- Pt<sub>4</sub>AgCu<sub>5</sub> (space group P4/mmm, #123): optPBE-vdW (remark: doubtful: it includes the strain energy of another functional's geometry) E<sub>form</sub> -0.09 eV/atom
- lithium uranium bromide (Li2UBr6) (space group C2/m): PBEsol+U largest on-site spin moment 2.077 Bohr magnetons
- FeCo<sub>4</sub>, slab cut parallel to the (0001) plane, thickness ≈ 8 Å, indexed as {111} in the underlying cubic cell: LDA E<sub>vac</sub> − E<sub>F</sub> 4.62 eV
- kotulskite (PdTe) (space group P6<sub>3</sub>/mmc, #194), (11-20) surface plane, 6.2 Å thick film: r²SCAN+rVV10 (remark: doubtful) near-Fermi-level density of states (DOS, window half-width ≈ 0.2 eV) 0.455 states/eV per atom